Q: What does HSE06 give for S substituting for N in Al7BN8 (Cm) (an ordered alloy, on the 2a site with 1 B + 3 Al neighbours at a mean 1.83 Å) (remark: this charge state isn't settled)?
A: The nearest-neighbour S–B distance, charge state +1 is 2.01 angstrom, the off-center displacement of S (charge state +1) is 0.05 angstrom, the nearest-neighbour S–B distance, charge state -1 is 1.98 angstrom and the off-center displacement of S (charge state -1) is 0.02 angstrom.